formula  system  method  remark  relative weight of the specified vibration in the band [%]
α-cristobalite SiO2(101) with 4.9 single silanols per nm²  band of the rock of CH3 bonded to Si (the highest in wavenumber of 3 such; 2 modes per cell) at the reacting site after the step O-H* + SiMe3(OMe) → O-SiMe2(OMe)* + CH4, 1.6 nm² cell  r2SCAN+rVV10  the product may have lower forms  64